DFT results

cubic YTiF6 (Fm-3m, cubic) by r2SCAN → lattice constant a 8.283 Å, ρ_calc 2.930 g/cm3, average distance from each atom to its closest neighbor 1.995 Å
rhombohedral LiUO3 (R-3c, rhombohedral) by HSE06 → electron effective mass 1.59 m₀
Pt4NiGa (Cmmm), no spin by TM → mean density of states in a window of roughly ±0.4 eV centred on EF 0.870 states/eV per atom
trigonal Al6NP4As (P3m1, trigonal) by PBEsol → volume 19.1 A^3/atom